Computed values

Task: estimate the HISS result for a (10-10) slab of LuPtSn in P-62m (12.8 Å film).
Answer: computed VBM–CBM gap 0.00 eV

Q: What does HSE06 give for RbMnBr3 in P63/mmc (remark: not the ground state)?
A: The computed VBM–CBM gap is 3.77 eV.

Q: What does HSEsol give for a thin film exposing the (110) face of Ca₅PdAu₄ (about 8 Å thick, with Li for the outermost Au)?
A: The computed VBM–CBM gap is 0.00 eV.

Task: estimate the HSE06 result for a (10-10) slab of GdPt₂In in P6₃/mmc (11.8 Å film).
Answer: computed VBM–CBM gap 0.00 eV

Task: estimate the HSE06 result for ScHf2Zr3N6 in C2/m.
Answer: computed VBM–CBM gap 0.00 eV

Q: What does r2SCAN+SOC give for a (001) slab of Zr₃NbN₃ in Cmcm (9.2 Å film)?
A: The computed VBM–CBM gap is 0.00 eV.

Q: What does r2SCAN+rVV10 give for NbCoC2 in P4/mmm?
A: The computed VBM–CBM gap is 0.00 eV.

Q: What does rev-vdW-DF2 give for Mg₄BC in P3m1?
A: The computed VBM–CBM gap is 0.00 eV.

Task: estimate the r2SCAN result for a thin film exposing the (110) face of TaNiAl₂ (about 8 Å thick (on the ordered crystal's own axes), with Ga for the outermost Al).
Answer: computed VBM–CBM gap 0.00 eV

Task: estimate the WC result for NaMg₂AlSe₄ in I-42m.
Answer: computed VBM–CBM gap 2.42 eV

Task: estimate the HSE06 result for SrAg₂GeSi in I4mm.
Answer: computed VBM–CBM gap 0.00 eV

Q: What does HSE06 give for Ca₂CdSbBr₃ in P4/mmm?
A: The computed VBM–CBM gap is 0.00 eV.